DFT results

r²SCAN+rVV10 with HSE06 band edges gives NaCl(100) (Fm3̄m) grown on TmNiSb(100) (F4̄3m) (remark: 4f levels left out) a valence offset (film less substrate) of -5.14 eV and a conduction offset (film less substrate) of 1.17 eV.

r²SCAN with HSE06 band edges gives the Ge(110)–Mg interface an electron barrier of 0.576 eV and a hole barrier of 0.0767 eV.